We ran ωB97M-V//ωB97X-D3(BJ) on the gas-phase dissociative electron attachment e⁻ + CH2SiMe3 → SiMe3⁻ + CH2 (parent molecule: trimethylsilylmethyl radical) (remark: not checked against measurements) and found that its thermochemical threshold energy at 0 K is 3.51 eV. We ran B2GP-PLYP-D3(BJ)//ωB97X-D3(BJ) on the gas-phase dissociation SbEt3 → SbEt2 + C2H5 (remark: not checked against measurements) and found that its bond dissociation energy at 0 K is 2.33 eV. We ran B2GP-PLYP-D3(BJ)//ωB97X-D3(BJ) on the gas-phase ion-pair formation e⁻ + HfCpMe3 → HfCpMe2⁺ + CH3⁻ + e⁻ (remark: not checked against measurements) and found that its thermochemical threshold energy at 0 K is 9.33 eV. When a bilayer of WSSe (S-W-Se from the bottom) on MoSe2 midway between AbA BaB and AbA CbC stacking (site order bottom to top, uppercase = anion, coherently strained layers) is calculated with rev-vdW-DF2 (remark: not checked against measurements), the electrostatic potential step (vacuum above minus below) is 659.2 mV.